## Si–N bond cleavage by aqueous H<sub>2</sub>F<sub>3</sub>⁻ in the silicon nitride cluster model Si(NH<sub>2</sub>)<sub>2</sub>F-NHSiH<sub>3</sub>, 3 further explicit waters, etchant at 1 mol/L, associative path
ωB97M-V/SMD//B3LYP-D4 results
remark: this method missed its lab check; the change with temperature is unreliable; probably overstates the barrier, as another protonated group would leave first; ωB97M-V's Si-N barriers are far below those from measured etch rates
Gibbs free energy of activation ΔG‡ at 80 °C for the greatest climb from the reactants or any previously reached minimum: 45.8 kJ/mol
per-bond log10 TST rate (rate in s⁻¹) for 1 M etchant at T = 80 °C: 6.1

## reaction of H<sub>3</sub>O⁺(aq) with the SiBN model cluster Si(OH)<sub>3</sub>-NHBH<sub>2</sub> that hydrolyzes the Si–N bond, 3 further explicit waters, etchant at 1 mol/L, associative path
ωB97M-V/SMD//B3LYP-D4 results
remark: this method missed its lab check; the change with temperature is unreliable; probably too high, as the hydronium must stay beside the bond; ωB97M-V's Si-N barriers are far below those from measured etch rates
Gibbs free energy of activation ΔG‡ at 80 °C for the greatest climb from the reactants or any previously reached minimum: 100.6 kJ/mol
per-bond log10 TST rate (rate in s⁻¹) for 1 M etchant at T = 80 °C: -2.0
Gibbs free energy of activation ΔG‡ at 160 °C for the greatest climb from the reactants or any previously reached minimum: 114.1 kJ/mol
per-bond log10 TST rate (rate in s⁻¹) for 1 M etchant at T = 160 °C: -0.8

## aqueous-phase H<sub>3</sub>O⁺-promoted hydrolysis of the Si–N linkage in a Si(OSiH<sub>3</sub>)<sub>2</sub>(OH)-NHSiH<sub>3</sub> cluster representing silicon oxynitride, 3 further explicit waters, etchant at 1 mol/L, associative path
ωB97M-V/SMD//B3LYP-D4 results
remark: this method missed its lab check; the change with temperature is unreliable; ωB97M-V's Si-N barriers are far below those from measured etch rates
Gibbs free energy of activation ΔG‡ at 80 °C for the greatest climb from the reactants or any previously reached minimum: 59.1 kJ/mol
per-bond log10 TST rate (rate in s⁻¹) for 1 M etchant at T = 80 °C: 4.1
Gibbs free energy of activation ΔG‡ at 160 °C for the greatest climb from the reactants or any previously reached minimum: 75.5 kJ/mol
per-bond log10 TST rate (rate in s⁻¹) for 1 M etchant at T = 160 °C: 3.8

## Si–C bond hydrolysis of the low-k SiCOH model cluster Si(CH<sub>3</sub>)<sub>2</sub>(OH)-CH<sub>3</sub> in liquid water, 3 further explicit waters, in pure water, dissociative path
ωB97M-V/SMD//B3LYP-D4 results
remark: this method missed its lab check; the change with temperature is unreliable
Gibbs free energy of activation ΔG‡ at 80 °C for the greatest climb from the reactants or any previously reached minimum: 215.3 kJ/mol
base-10 logarithm of the per-bond Eyring rate (s⁻¹) in neat water at 80 °C: -19.0
Gibbs free energy of activation ΔG‡ at 160 °C for the greatest climb from the reactants or any previously reached minimum: 229.4 kJ/mol
base-10 logarithm of the per-bond Eyring rate (s⁻¹) in neat water at 160 °C: -14.7

## hydrolytic cleavage of the gallium–arsenic bond of the GaAs model compound Ga(OH)<sub>2</sub>(H<sub>2</sub>O)-AsH<sub>2</sub> by H2O in an aqueous medium, 4 further explicit waters, in pure water, hydrolysis
ωB97M-V/SMD//B3LYP-D4 results
remark: this method missed its lab check; the change with temperature is unreliable; the metal has fewer neighbors than in many solids, so may react far more easily than its film; the metal may hold too few waters; ωB97M-V's barriers on metals are below measured ones
Gibbs free energy of activation ΔG‡ at 80 °C for the greatest climb from the reactants or any previously reached minimum: 88.3 kJ/mol
base-10 logarithm of the per-bond Eyring rate (s⁻¹) in neat water at 80 °C: -0.2
Gibbs free energy of activation ΔG‡ at 160 °C for the greatest climb from the reactants or any previously reached minimum: 105.7 kJ/mol
base-10 logarithm of the per-bond Eyring rate (s⁻¹) in neat water at 160 °C: 0.2

## Si–O bond cleavage in Si(OH)<sub>3</sub>-OZr(OH)<sub>3</sub> (zirconium silicate cluster model) by OH⁻ in aqueous solution, 3 further explicit waters, etchant at 1 mol/L, associative path
ωB97M-V/SMD//B3LYP-D4 results
remark: this method missed its lab check; the change with temperature is unreliable; the metal has fewer neighbors than in many solids, so may react far more easily than its film; the metal may hold too few waters; forms with a further bridge, which can be much lower, were left out
Gibbs free energy of activation ΔG‡ at 80 °C for the greatest climb from the reactants or any previously reached minimum: 76.5 kJ/mol
per-bond log10 TST rate (rate in s⁻¹) for 1 M etchant at T = 80 °C: 1.6

## the aqueous cleavage of the Si-C bond of Si(CH2SiH3)(OH)2-CH2SiH3 (a cluster model of SiC or SiCO) by HF, 3 further explicit waters, etchant at 1 mol/L, dissociative path
ωB97M-V/SMD//B3LYP-D4 results
remark: this method missed its lab check; the change with temperature is unreliable
Gibbs free energy of activation ΔG‡ at 80 °C for the greatest climb from the reactants or any previously reached minimum: 156.8 kJ/mol
per-bond log10 TST rate (rate in s⁻¹) for 1 M etchant at T = 80 °C: -10.3

## aqueous cleavage of the Si-N bond of Si(OH)2-NH in the ring Si(OH)2NH(SiH2NH)3 (a cluster model of silicon nitride) by water, 3 further explicit waters, in pure water, associative path
ωB97M-V/SMD//B3LYP-D4 results
remark: this method missed its lab check; the change with temperature is unreliable; a lower path may exist; ωB97M-V's Si-N barriers are far below those from measured etch rates
Gibbs free energy of activation ΔG‡ at 80 °C for the greatest climb from the reactants or any previously reached minimum: 99.5 kJ/mol
base-10 logarithm of the per-bond Eyring rate (s⁻¹) in neat water at 80 °C: -1.9
Gibbs free energy of activation ΔG‡ at 160 °C for the greatest climb from the reactants or any previously reached minimum: 117.5 kJ/mol
base-10 logarithm of the per-bond Eyring rate (s⁻¹) in neat water at 160 °C: -1.2